Within r2SCAN+rVV10, the reaction Cu* + pyridine(g) → Cu(py)* (py = pyridine) at a top Cu atom (originally bonded to 3 Cl) on CuCl (110) (lateral cell area of 1.60 nm²) (remark: not checked against measurements; the whole slab distorted, so it may not be the real surface) is found to have a ΔE_uptake of the ligand of -1.17 eV.
Within LAK on r2SCAN geometries, an In atom (bonded to 5 O; 3.69 Å from the defect) at an O vacancy holding two H (charge 0; as two H on metals; the missing O was bonded to 3 Ga; nearest metals Ga at 2.1 Å, Ga at 2.3 Å, Ga at 2.9 Å, Zn at 3.0 Å and Ga at 3.2 Å) in amorphous In-Ga-Zn oxide (In:Ga:Zn = 1:4:1) (remark: such values missed their lab check, which had only other elements; a learned potential made the glass; includes a lasting rearrangement of the glass) is found to have a ¹¹⁵In nuclear quadrupole coupling constant (C_Q) of -199 MHz.
Within optB86b-vdW on r2SCAN geometries, Pt on Mo's site in MoP (P-6m2) (remark: not checked against measurements) is found to have a dissolution energy of Pt with elemental bulk Pt and Mo as reference states of 2.10 eV.
Within LAK on r2SCAN geometries, a Zn atom (bonded to 4 O; 2.68 Å from the defect) at interstitial H (charge +1; as a hydroxyl; nearest metals Ga at 2.2 Å, Ga at 2.4 Å, Zn at 2.5 Å, Zn at 2.7 Å and Zn at 2.9 Å) in a-GaZnO (Ga:Zn = 1:2) (remark: such values missed their lab check; a learned potential made the glass; the sign means little, as η is near 1) is found to have a ⁶⁷Zn quadrupolar coupling constant C_Q of -23.4 MHz.
Within rev-vdW-DF2//r2SCAN+rVV10, the etch step *YF + HF(g) → *YF-F + H (on 1 O), where F is shared with Y and Y (HF splitting its H-F bond) on fluorine-modified bixbyite Y2O3(111) with bridging fluorine at an areal density of 3.1 atoms/nm² (at a site with one Y that starts bonded to O at 2.21, O at 2.27, O at 2.30, O at 2.32, O at 2.34 and F at 2.40 Å, 1.94 nm² cell) (remark: not checked against measurements) is found to have an energy of reaction (infinitely separated reactants to product) of -1.49 eV.
Within optB88-vdW//rev-vdW-DF2, the elementary step MoO2Cl2* → MoO2Cl* + Cl* on the Si-terminated (110) surface of Mo3Si at a preadsorbed Si coverage of 8.9 nm⁻² (simulation cell of 1.35 nm² in the surface plane) (remark: the same calculation in rev-vdW-DF2 missed its lab check on clean surfaces' barriers; no saddle, as the path falls straight to the products) is found to have an energy of the highest point on the proposed path relative to the gas-phase reactant of -2.45 eV.
Within ωB97X-D3(BJ), the product complex of the gas-phase protolysis MoO2(acac)2 + HI → MoO2(acac)I + Hacac (singlet; Hacac: acetylacetone (enol), acac: acetylacetonate) is found to have an entropy change from the isolated reactants at 298 K and 1 bar of -137.2 J/(mol K) and a Hirshfeld partial charge summed over the first reactant's atoms of 0.09 e.
Within r2SCAN meta-GGA, Mn incorporated on the Si sublattice in zinc-blende SiC (μ_tot(q = -1) = 4 μB, μ_tot(q = -2) = 5 μB) (remark: one charge would lose its carrier to a band; such energies were too low in their lab check) is found to have a vertical emission energy for recombination of a valence band hole with the defect in charge state -2 of 1.68 eV.
Within optB88-vdW//rev-vdW-DF2, the reaction ScCp2Cl* → ScCpCl* + (Cp)* on Al/Sc-terminated Al3Sc(111) precovered with 10.3 H per nm² (2.03 nm² cell) (remark: the same calculation in rev-vdW-DF2 missed its lab check on clean surfaces' barriers; DFT didn't follow the whole path; the clean surface's value is doubtful; it binds differently on the clean surface) is found to have a TS energy shift, covered minus clean surface, gas-referenced of 0.89 eV.
The complex formed by Si incorporated on the B sublattice and a H interstitial in c-BN (charge 0, C3v symmetry, atom: the defect's H, with 1 Si and 3 B as neighbours) was studied in r2SCAN meta-GGA, where its maximum eigenvalue of the atom's 3×3 on-site Hessian block (all other atoms frozen) equals 26.3 eV/Å², its middle eigenvalue of the on-site force-constant matrix with all other atoms held fixed equals 11.8 eV/Å², its lowest eigenvalue of the single-atom Hessian (all other atoms frozen) equals 11.8 eV/Å² and its harmonic zero-point energy difference (H minus D) equals 111 meV.
RuCp2 adsorbed on AlN(10-10), with one NH2 on each top Al and one H on each top N (coverage 1.08 per nm², intact) was studied in r2SCAN+rVV10, where its shortest nonbonded distance from Ru of the adsorbed species to H of the substrate surface equals 3.22 Å.
Within r2SCAN + T-matrix, As incorporated on the O sublattice in monoclinic HfO2 (O site with CN = 3, charge q = -1, As off-site in the optimized geometry) (remark: not checked against measurements; the defect's scattering is probably a little low; a charged defect's resonance can depend on the cell's size; the host's anharmonic force constants fit less well than usual) is found to have a lowest-lying phonon scattering resonance frequency, phase-shift derived, sharp or broad of 2.2 THz.
Within r2SCAN+rVV10 in VASP, In4 cluster adsorbed on monolayer MoSe2 (adsorption only, no surface reaction) (remark: this method missed its lab check) is found to have an energy of the non-flat (heaped or upright) geometry referenced to the flat-lying geometry of 0.72 eV.
Within harmonic transition-state theory on optB88-vdW//rev-vdW-DF2, the reaction Ni(Me-amd)2* → Ni(CH3NC(CH3)NCH2)(Me-amd)* + H* on Ni/Si-terminated NiSi(111) precovered with 2.6 N(CH3)2 per nm² (1.54 nm² cell, Me-amd: N,N'-dimethylacetamidinate) (remark: the same calculation in rev-vdW-DF2 missed its lab check on clean surfaces' barriers; the surface itself rearranges; the layer rearranges into a higher form than its reference, and a lower one may exist; only an estimate, as no saddle converged; may be too fast, as any rise to the separated fragments isn't counted) is found to have a log10 of the unblocked reaction probability per gas-surface encounter at 300 °C (no blocking by the layer) of 0.0.
Within ωB97M-V//ωB97X-D3(BJ), the reactant complex (RC) of the oxidative addition Mo(C6H6)(CO)2(g) + CH3CH2I(g) → Mo(C2H5)(C6H6)I(CO)2(g) (singlet state) (remark: not checked against measurements) is found to have a ΔH_298 with respect to the isolated reactants of -102.6 kJ/mol.
Within r2SCAN meta-GGA, a Ga atom (bonded to 4 O; 3.04 Å from the defect) at an O vacancy (charge 0; the missing O was bonded to 1 In and 2 Ga; nearest metals Ga at 1.6 Å, Ga at 1.8 Å, In at 2.5 Å, Ga at 3.0 Å and Zn at 3.2 Å) in a-InGaZnO (In:Ga:Zn = 1:3:2) (remark: not checked against measurements; a learned potential made the glass; with the core hole its sign may differ) is found to have an initial-state Ga 1s binding energy relative to the average for gallium in the defect-free film of -0.10 eV and a Ga 1s BE shift (initial state only, same atom, defective minus pristine) of 0.06 eV.
Within r2SCAN meta-GGA, Ge incorporated on the Al sublattice in tetragonal NbAl3 (#139) (most favorable crystallographically distinct site) (remark: not checked against measurements) is found to have a dissolution energy of Ge with elemental bulk Ge and Al as reference states of 0.50 eV.
The band of the Si-O stretch of OH bonded to Si (the lower in wavenumber of 2 such; 2 modes per cell) at the reacting site after the step O-H* + SiMe3(OMe) → O-SiMe2(OMe)* + CH4 on a-SiO2 (4.1 OH/nm²) (lateral cell size 1.5 nm²) was studied in rev-vdW-DF2 (remark: such values missed their lab check in r2SCAN+rVV10; one small patch, and a learned potential made the glass; the product may have lower forms), where its harmonic band position averaged over modes with intensities as weights equals 924 cm-1.
Within TASK on r2SCAN+rVV10 geometries, a slab of hexagonal wurtzite Al0.67Sc0.33N(0001) in contact on both sides with the (0001) surface of short-circuited ruthenium electrodes (8 cation planes thick, ordered alloy with zigzag chains of the rarer cation, hcp Ru strained to fit the film, abrupt single-domain model, with 1/3 N removed for each outermost cation at its top interface, at the bottom electrode) (remark: the same calculation in r2SCAN+rVV10 missed its lab check; includes any change in the interface's bonding) is found to have an n-type SBH difference between polarization states (away from minus toward the electrode) of -0.38 eV.
An O atom (in HO2Ru; bonded to Ru) of reacted RuO4 (split into HORu (with H from the slab, on C) and 3 × O (on Si)) on CH3–Si(111) with 100% coverage of the atop sites (0.87 nm⁻² coverage) was studied in r2SCAN on r2SCAN+rVV10 geometries (remark: other products may be lower), where its ground-state Bader charge of O equals -0.70 e.
Within dielectric-dependent r2SCAN hybrid on r2SCAN geometries, Te on Sb's site at the Sb core of the 30° Shockley partial in AlSb (F-43m) (Burgers vector 1/6⟨112⟩, line along ⟨110⟩, glide plane (111), core structure: glide set, with its core atoms paired along the line, one defect per 17.5 Å of line) (remark: the same calculation in r2SCAN missed its lab check in Si; the core shifts or is rebuilt, so it depends on the defects' spacing; includes the potential of a charged line, which depends on the cell) is found to have a segregation energy from the bulk (charge state +1) to the dislocation core (charge state -1), Fermi level at mid-gap, sign chosen so that positive means attraction of 1.00 eV.
Within optB88-vdW//rev-vdW-DF2, dissociation of adsorbed CH2CH(CH2)NH into CH2CH(CH2)N* and H* on Al-terminated NiAl(100) (remark: not checked against measurements) is found to have a reaction energy for separately adsorbed reactants and products of 0.21 eV.
An O atom (neighbours Ga at 1.79 Å (which has 4 O), Ga at 1.87 Å (5 O), Ga at 2.02 Å (4 O); 2.72 Å from the defect) at an O vacancy holding one H (charge 0; as H on metal; the missing O was bonded to 3 Ga; nearest metals Ga at 1.5 Å, Ga at 1.7 Å, Ga at 2.7 Å, Ga at 2.8 Å and Ga at 3.4 Å) in amorphous Ga2O3 was studied in r2SCAN meta-GGA (remark: a learned potential made the glass; this form is never the stable one in HSE06), where its integrated s spin density within the atom's PAW sphere equals 0.006 electrons and its l = 1 projected spin population in the atom's PAW augmentation sphere equals 0.045 electrons.
Within r2SCAN-D4//ωB97X-D3(BJ), the gas-phase ligand exchange RhF6 + TiCl4 → RhClF5 + TiCl3F (remark: not checked against measurements) is found to have a 298 K reaction enthalpy of -54.4 kJ/mol.
Within RPBE on rescaled r2SCAN geometries, a free-standing 0.45 nm thick (10-11) film of hexagonal Ti (#194) (4-atomic-layer slab, Ti-terminated on both sides with an unrelaxed first interlayer spacing of 0.37 Å) (remark: this method missed its lab check on elements' work functions) is found to have a work function Φ of 3.78 eV.
The etch step (*Ge)GeH2Cl + HF(g) + H2O(g) → *GeH + GeH2ClF(g) + H2O(g) (HF breaking the last Ge-Ge back bond, with H2O as the proton's relay) on Ge(111) with a single hydrogen atom chemisorbed on each first-layer germanium atom (periodic slab with a lateral area of 1.25 nm²) was studied in HSE06-D3(BJ)//r2SCAN+rVV10 (remark: its k-points omit Γ, so the gap may be too wide), where its calculated band gap of the thin slab before the reaction step, including surface states equals 1.82 eV, its pre-reaction highest occupied energy level of the slab with respect to vacuum equals -5.11 eV, its lowest unoccupied level of the slab relative to the vacuum level before reaction equals -3.29 eV, its calculated post-step slab gap (thin slab, incl. surface states, free of gaseous products) equals 1.82 eV, its vacuum-aligned highest occupied level of the product slab, free of gaseous products equals -4.87 eV and its position of the slab's lowest empty electronic level after the step and loss of any gaseous product (vacuum level set to zero) equals -3.05 eV.
The recoil ejection of N from the surface of structurally rearranged amorphous Si3N4 surface bearing NH2 and NH groups (N sitting 2.80 Å below the top atom, 3-fold coordinated to substrate Si, kicked straight out along the normal, lateral cell area 1.16 nm², 0 K) was studied in RPBE on r2SCAN geometries (remark: not checked against measurements; a learned potential made the glass), where its unrelaxed removal energy of neutral N (all atoms fixed) equals 9.20 eV.
Co(CH2CHCH2)(CO)3(ads) → Co(CH2CHCH2)(CO)2(ads) + CO(ads) on CoSi2(111) (Si termination, I precoverage 6.1 nm⁻²) (simulation cell of 1.49 nm² in the surface plane) was studied in rev-vdW-DF2 (remark: this method missed its lab check on clean surfaces' barriers; the barrier may be far too high, as the path may not begin at the reactant's lowest pose; the layer rearranges into a higher form than its reference, and a lower one may exist; the search may have missed a lower arrangement of the layer; no saddle was found on the path; it binds differently on the clean surface), where its coverage-induced shift of the proposed path's energy maximum (vs. clean surface, gas-phase reference) equals 0.72 eV.
An O atom (neighbours Zn at 2.03 Å (which has 4 O), In at 2.11 Å (6 O), Ga at 2.15 Å (5 O), In at 2.31 Å (4 O), Zn at 2.45 Å (5 O); 3.26 Å from the defect) at an O vacancy holding one H (charge -1; as H on metal; the missing O was bonded to 1 In, 1 Ga and 2 Zn; nearest metals In at 2.0 Å, Zn at 2.0 Å, Zn at 2.1 Å, Ga at 2.2 Å and Zn at 3.4 Å) in amorphous In-Ga-Zn oxide (In:Ga:Zn = 1:1:2) was studied in HSE06 ΔSCF on r2SCAN geometries (remark: not checked against measurements; a learned potential made the glass; metals trap two of the electrons, and in HSE06 such forms are almost never as stable as charge +1; without the cell's charged background, about 0.2 eV higher per unit of positive charge), where its O 1s core-level binding energy shift relative to the O average in the defect-free film equals -0.92 eV.
Within r2SCAN + T-matrix and Boltzmann transport, Ba on In's site in bixbyite In2O3 (Ia-3) (S6-symmetric In site, charge -1, no free-carrier scattering, 1e20 defects/cm³) (remark: this method missed its lab check on dopants that give free carriers; the defect's scattering is probably a little low) is found to have a decrease in the lattice contribution to the thermal conductivity at 300 K of 25 % and a defect contribution to the thermal resistivity at 300 K of 25 m K/kW.
Within RPBE//r2SCAN+rVV10, the etch step CH3F(g) → CH3 (on 1 Sb) + F (on 1 Ga) (CH3F breaking its C-F bond) on bare (110) surface of GaSb (periodic slab with a lateral area of 1.58 nm²) (remark: not checked against measurements) is found to have an adsorption energy ΔE_ads of the unreacted species (more negative = more strongly bound) of 0.07 eV and an energy of reaction (infinitely separated reactants to product) of -0.83 eV.
Within r2SCAN-D4//ωB97X-D3(BJ), the gas-phase protolysis Rh(MeCp)(chd) + CH3SH → Rh(CH3S)(chd) + MeCpH (MeCpH: 1-methylcyclopentadiene, chd: 1,3-cyclohexadiene) (remark: the same calculation in ωB97M-V missed its lab check on activation energies; the saddle lies below the separated products; part of the path wasn't followed, so the barrier may be higher) is found to have an enthalpy of activation at 298 K (singlet pathway, from separated reactants) of 53.5 kJ/mol.